Computed values

formula & system & theory & shortest bond from adsorbate N to surface W [Å] & shortest bond from adsorbate Si to surface O [Å] & largest change in Si-N bond length on adsorption [Å] & largest change in C-N bond length on adsorption [Å] & largest change in Si-C bond length on adsorption [Å] \\
\hline
SiMe2(NMe2)2 adsorbed on W(110), with half a layer of O in threefold hollows (2×1) & coverage 0.88 per nm², intact & r2SCAN+rVV10 & 2.37 & 1.98 & 0.195 & 0.047 & 0.032 \\